DFT results

| Compound | Space group | System | Functional | Remark | Result |
|---|---|---|---|---|---|
| LiAg2NbSe4 | P-42m | - | DFT (r2SCAN) | - | calculated maximum gap around the Fermi energy 1.399 eV; calculated E_gap (HOMO-LUMO) 1.399 eV |
| Hf2TiN | Immm | - | vdW-DF2 | doubtful: it includes the strain energy of another functional's geometry | formation energy from the elements -0.93 eV/atom |
| trigonal CrW2S4Se2 | No. 156 | neutral Se-on-W antisite (SeW) (site 2 of 2), 36-atom supercell, referenced to the pure elements | rVV10 | doubtful | formation energy 5.84 eV |
| Cs3As2Cl9 | P-3m1 | - | hybrid DFT (HSE06) | - | calculated maximum gap around the Fermi energy 3.422 eV; calculated E_gap (HOMO-LUMO) 3.422 eV |